freestanding (101)-oriented tetragonal Hf$_{0.5}$Zr$_{0.5}$O$_2$ (P42/nmc) thin film with a thickness of 6 cation layers, indexed on a 3.6 × 3.6 × 5.2 Å cell, Hf and Zr in alternate planes, bare, doped with 1 La for Hf and 1 F for O per 45 Å² cell, dopants in the second cation layer | r²SCAN+rVV10 (remark: this method missed its lab check; includes a move of the F to the surface; the doped film is only metastable with the dopants in the middle) | dopant segregation energy (mid-film reference, negative when segregation is favored): -0.228 eV per La